Formula  Space group  Case  Theory  WF [eV]
Li2PtIn8  P4/mmm  (101) surface  r²SCAN  3.98
Ba2AgAu2  C2/m  (001) surface  r²SCAN  2.20